Simulation summary

CsNpCuS3 [Cmcm] / TM / maximum local spin moment: 3.141 μ_B